[transition-state theory on r²SCAN+rVV10 (no better than guessing on published processes)] bare W(110) versus amorphous SiO2 with 4.1 OH per nm², initial uptake of AlCl3 after the inhibitor (dimethylamino)trimethylsilane (100 Pa; a layer with a one-molecule gap in each cell wherever it stays), precursor at 10 Pa (remark: this method missed its lab check on sticking probabilities; first steps on ideal surfaces, not a film's selectivity; one patch of a glass that a learned potential made; the reference surface relaxed to a lower form; the slab has a lower form; this approach missed its lab check on selectivity; uptake on SiO2 may be too high; uptake on W(110) may be too high): log10(R_W(110)/R_SiO2) for uptake at 150 °C = 0.0, log10(R_W(110)/R_SiO2) for uptake at 250 °C = 0.0